First-principles data

Mo3TaTi2 in Cmmm by r2SCAN meta-GGA => volume 16 Å³ per atom
double perovskite OsInCa2O6 by r2SCAN meta-GGA => electron density of states mass 1.5 m_e, effective density of conduction states at 300 K 4.5e+19 per cm³, distance to the next conduction band of its spin 0.08 eV, hole mass 2.6 m_e, hole density of states mass 2.5 m_e, effective density of valence states at 300 K 9.9e+19 per cm³